Calculated properties

rhombohedral Au2CuIn2Sn [R3m]; BEEF-vdW; D(E) averaged from about 0.4 eV below to about 0.4 eV above EF 0.359 states/eV per atom
hexagonal VS [P-6m2], B_i^{×}, 36-atom cell, S-rich; HSE06 (remark: doubtful: it includes the strain energy of another functional's geometry); defect formation energy 4.07 eV
delafossite CuAlO2 [R-3m], Ta_Cu, 25% Ta; PBEsol+SOC (remark: doubtful: the moment doesn't fit the electron count, so bands are partly filled on this k-mesh); calculated HOMO-LUMO gap 0.000 eV
orthorhombic IrCoNiAl3 [Amm2]; PBEsol+DMFT; long-time d-shell moment in the paramagnet (maximum over sites) 0.337 μB; maximum instantaneous local moment of a d shell 1.357 μB
cubic LiSr4B3N6 [Im-3m], V_B^{×}, 28-atom cell; r2SCAN+D3(BJ)-ATM; cell spin magnetic moment 1 μB; maximum spin magnetic moment on a single atom 0.237 μB
tetragonal Y5PtAu4(1 0 1) surface [P4/mmm], 6.9 Å film; HSE12s; D(E) averaged from about 0.2 eV below to about 0.2 eV above EF 0.532 states/eV per atom
rhombohedral Ti3Nb2Al2C3 [R-3m], Ti_Al^{×}, 40-atom cell; HSE06; D(E) averaged from about 0.4 eV below to about 0.4 eV above EF 0.295 states/eV per atom
trigonal Zr2TiS2Se4 [P3m1]; r2SCAN+D3(BJ); calculated widest gap in the density of states around EF 0.254 eV; calculated HOMO-LUMO gap 0.254 eV
monoclinic Pb6S5Te(1 1 0) surface [P2/m], 3.7 Å film; MACE-MPA-0 (machine-learned potential); surface formation energy 0.35 J/m^2
Pt [I4/mmm], Y substituting for Pt, 1 in 36; PET-OMAD-S (machine-learned potential); substitution energy -3.56 eV
tetragonal Ti2NiAl(1 0 0) surface [I4/mmm], 8.2 Å film; r2SCAN; surface formation energy 1.91 J/m^2
orthorhombic YMn2PN [Cmcm]; r2SCAN+rVV10; total magnetic moment per atom 1.02 μB/atom
TiAl [P3m1], neutral Al-on-Ti antisite (site 5 of 5), 40-atom cell; r2SCAN; average outward displacement of the defect's nearest neighbors 0.005 Å; largest displacement of a host atom 0.036 Å
orthorhombic SrV3O7 [Pmmn], Nb_V (9-fold site), 1 in 12; vdW-DF (remark: doubtful: it includes the strain energy of another functional's geometry); substitution energy 0.21 eV
La3GdCd12 [P-6m2]; HSE06; total magnetic moment per atom 0.46 μB/atom
trigonal SrH2S2 [P-3m1], V_S^{×}, 45-atom cell, from the pure elements; r2SCAN+D3(BJ); defect formation energy 2.43 eV
trigonal Hf6VAs2 [P31m], Ta_Hf (12-fold site), 1 in 18; PBEsol+DMFT; long-time d-shell moment in the paramagnet (maximum over sites) 0.227 μB; maximum instantaneous local moment of a d shell 1.871 μB
orthorhombic La5Si3O [Fmmm], S_O, 1 in 4; r2SCAN (remark: doubtful: the cells may differ in a second way, such as a distortion that only some of them made, so their differences needn't come from the stated change); D(E) averaged from about 0.4 eV below to about 0.4 eV above EF 0.759 states/eV per atom
orthorhombic CdTe(1 0 0) surface [Pnma], 14.1 Å film; HSE06; ionization energy 6.13 eV; vs observed: CdTe (F-43m): ionisation energy = 5.8 eV
rhombohedral YSc4CuS8 [R3m], V_Sc^{×} (6-fold site), 28-atom cell; HSE06; calculated widest gap in the density of states around EF 2.039 eV; calculated HOMO-LUMO gap 0.000 eV
rhombohedral NbWS4 [R3m], W_Nb^{×} (site 2 of 2), 36-atom cell; rVV10; D(E) averaged from about 0.4 eV below to about 0.4 eV above EF 0.351 states/eV per atom
monoclinic Ta6Ru5Rh(1 1 0) surface [C2/m], 8.1 Å film; PBEsol; D(E) averaged from about 0.2 eV below to about 0.2 eV above EF 0.859 states/eV per atom
monoclinic Y6C2N [C2/m]; BEEF-vdW; D(E) averaged from about 0.2 eV below to about 0.2 eV above EF 0.833 states/eV per atom
tetragonal Ba5Sn2Bi [I4/mcm], V_Bi^{×}, 32-atom cell; PBEsol; D(E) averaged from about 0.4 eV below to about 0.4 eV above EF 0.699 states/eV per atom